DFT results

HSE06 on r2SCAN+rVV10 geometries run on 180° DW on (100) in o-Zr₀.₇₅Hf₀.₂₅O₂ (Pca21), with the tetragonal pattern kept and the polar layers shifted by half a cell, cations ordered with one Hf in each 12-atom cell (remark: not checked against measurements; the cell's two walls may interact) finished: wall-migration barrier for the entire wall advancing one step, each O staying in its own cation tetrahedron = 3.5 mJ/m²